First-principles data

Task: estimate the r2SCAN+rVV10 result for the reaction GeH3CH3(g) → GeH2CH3* + H* (dissociative adsorption) at two neighbouring rebonded atoms at a step's foot (bare Si and bare Si) on otherwise H-saturated Si(001)(2×1) containing rebonded SB steps (4.73 nm² cell) (remark: this method missed its lab check on barriers).
Answer: activation barrier (from the adsorbed state) 0.09 eV, transition-state energy (relative to the separated reactants) -0.30 eV, reverse barrier 2.38 eV and overall barrier (largest rise from any state to a later one) 0.09 eV

Task: estimate the optB88-vdW//r2SCAN+rVV10 result for the reaction MoO2Br2 → MoO2Br* + Br* on amorphous Al$_{2}$O$_{3}$ with 7.2×10¹⁴ OH/cm² (1.11 nm² cell) (remark: r2SCAN+rVV10 missed its lab check on barriers; includes a surface proton's move; one patch of a glass that a learned potential made; other bonds change too; the slab has a lower form).
Answer: activation barrier (from the adsorbed state) 1.28 eV

Task: estimate the ωB97M-V//r2SCAN+rVV10 with a CCSD(T) cluster correction result for the reaction SiH2Cl2(g) + H* → SiH2Cl* + HCl(g) (exchange with a surface group; the two bonds swap partners) at a surface Ge atom on Ge(110) surface covered with adsorbed hydrogen (1.36 nm² cell) (remark: not checked against measurements).
Answer: activation barrier (from the adsorbed state) 2.48 eV, transition-state energy (relative to the separated reactants) 2.18 eV, reverse barrier (from the adsorbed products) 1.82 eV and overall barrier (largest rise from any state to a later one, desorption included) 2.48 eV

Q: What does rev-vdW-DF2//r2SCAN+rVV10 give for the reaction Si2H6(g) → Si2H5* + H* (dissociative adsorption) at two neighbouring rebonded atoms at a step's foot (bare Ge and bare Ge) on otherwise H-covered Si(001)-2×1 with rebonded SB steps (4.73 nm² cell) (remark: r2SCAN+rVV10 missed its lab check on barriers)?
A: The activation barrier (from the adsorbed state) is 0.13 eV, the transition-state energy (relative to the separated reactants) is -0.48 eV, the reverse barrier is 1.47 eV and the overall barrier (largest rise from any state to a later one) is 0.13 eV.